First-principles data

WGeSi2O8 (P3) | r2SCAN meta-GGA | volume per atom: 17.9 A^3/atom
Al3 Mg1 (Cmmm), -1.5% biaxial strain in the (001) plane | DFT (PBEsol) (remark: doubtful) | elastic strain energy: 3.334 meV per atom
Ge2 Pb2 Se3 Te1 (Pm) | DFT-LDA (remark: doubtful: the gap is so narrow that the bands may be inverted) | effective mass of electrons: 0.32 m0
LaGa5Al2O12 (R3) | MACE-MPA-0 (machine-learned potential) | frequency of the lowest Γ-point optical mode (negative values denote imaginary frequencies): 97.78 1/cm
Mo2 Nb1 Re1 S8 (P-6m2) | DFT-LDA | electronic density of states near the Fermi level (within about 0.4 eV): 0.397 states/eV per atom | highest spin moment of any atom: 0.000 μ_B
NiCu7 (Cmmm), at 4 GPa | DFT (PBE) | electronic density of states near the Fermi level (within about 0.2 eV): 0.372 states/eV per atom
B1 PbSe | DFT (PBEsol) | isotropic Poisson ratio (VRH): 0.264 | vL (polycrystal): 3.365 km/s | isotropic aggregate VS: 1.905 km/s | ΘD (elastic): 206.8 K; vs lab value: Poisson's ratio = 0.28, longitudinal speed of sound = 3220 m/s (NaCl type), transverse speed of sound = 1760 m/s (NaCl type), Debye temperature = 138 K (200 K, calorimetric)
Mo3S4Se2, sheet | GFN1-xTB (tight binding) | theoretical direct band gap: 1.261 eV